Computed values

- Cr2NCl(11-20) surface [P3m1, no. 156], 7.8 Å thick: PBEsol (remark: doubtful) surface energy 1.0 J/m2
- FeMn(110) surface [P4/mmm, no. 123], 8.6 Å thick: BLYP (remark: doubtful: it includes the strain energy of another functional's geometry) surface energy 2.6 J/m2
- chalcopyrite silver gallium sulfide(110) surface [I-42d, no. 122], 6.1 Å thick: MACE-MPA-0 (machine-learned potential) surface energy 0.4 J/m2
- Cd3Sc(0001) surface [P63/mmc, no. 194], 12.0 Å thick: r2SCAN surface energy 0.9 J/m2
- ZrO2 (zirconia) [P42/nmc, no. 137], (100) face, 9.1 Å thick: LDA (remark: doubtful: it includes the strain energy of another functional's geometry) surface energy 1.9 J/m2 [lab value: ZrO2 (tetragonal, P42/nmc): mean surface energy = 0.9 J/m² (powder, nanostructure, surface enthalpy, nanocrystalline, area from XRD crystallite size, oxide melt solution calorimetry)]
- SnVO4(100) surface [Cmmm, no. 65], 9.7 Å thick: PW91 (remark: doubtful: it includes the strain energy of another functional's geometry) surface energy 1.1 J/m2
- AuPd(100) surface [P4/nmm, no. 129], 4.3 Å thick: EAM (force field) surface energy 1.5 J/m2
- MgGeO3 (magnesium metagermanate) [C2/m, no. 12], (001) face, 17.2 Å thick: rigid-ion Morse (force field) surface energy 1.3 J/m2
- B2 NiMn [Pm-3m], (110) surface, 12.2 Å film: MEAM (force field) surface energy 1.0 J/m2
- BiSbSeTe2(010) surface [Cm, no. 8], 6.4 Å thick: PBE surface energy 0.3 J/m2
- rutile (titanium dioxide), (100) face, 11.5 Å thick: rSCAN (remark: doubtful: it includes the strain energy of another functional's geometry) surface energy 1.0 J/m2 [lab value: TiO2 (rutile, P42/mnm): mean surface energy = 2.2 J/m² (surface enthalpy)]
- GaInN2(11-20) surface [P3m1, no. 156], 10.2 Å thick: PET-OMAD-S+D3(BJ) (machine-learned potential) surface energy 1.7 J/m2
- WGeSi(100) surface [Ibam, no. 72], 4.0 Å thick: r2SCAN (remark: doubtful: it includes the strain energy of another functional's geometry) surface energy 1.8 J/m2
- Ca2SnO4 (calcium orthostannate) [Pbam, no. 55], (010) face, 9.7 Å thick: PBEsol surface energy 1.3 J/m2
- CsLiTeO4 [I-4], (100) surface, 15.1 Å film: PBE+D3(BJ) (remark: doubtful: it includes the strain energy of another functional's geometry) surface energy 0.4 J/m2
- NiTiGe2(010) surface [Pmn21, no. 31], 11.5 Å thick: r²SCAN+rVV10 (remark: doubtful: it includes the strain energy of another functional's geometry) surface energy 1.4 J/m2
- Ga2AsSb(11-20) surface [P3m1, no. 156], 6.3 Å thick: PET-OMAD-S+D3(BJ) (machine-learned potential) surface energy 0.8 J/m2
- rock-salt zirconium nitride(110) surface, 9.8 Å thick: PET-OMat-S (machine-learned potential) surface energy 2.3 J/m2
- α-iron(001) surface, 8.4 Å thick: AM05 (remark: doubtful: it includes the strain energy of another functional's geometry) surface energy 3.2 J/m2 [lab value: Fe (Im-3m): mean surface energy = 2.1 J/m² (generally measured just below the melting point)]
- Si2CGe(11-20) surface [P3m1, no. 156], 6.9 Å thick: PBEsol surface energy 0.5 J/m2
- fluorite-type cobalt disilicide(111) surface, 18.3 Å thick: MACE-MPA-0 (machine-learned potential) surface energy 1.5 J/m2
- InTe (indium monotelluride) [I4/mcm, no. 140], (101) face, 5.4 Å thick: PET-OMAD-S (machine-learned potential) (remark: doubtful) surface energy 0.2 J/m2
- Li3Al2GaO6 [C2/m], (010) surface, 12.8 Å film: PBE (remark: doubtful: it includes the strain energy of another functional's geometry) surface energy 1.9 J/m2
- NbP2 (niobium diphosphide) [C2/m, no. 12], (100) face, 7.7 Å thick: PET-MAD-S 1.6 (machine-learned potential) surface energy 2.2 J/m2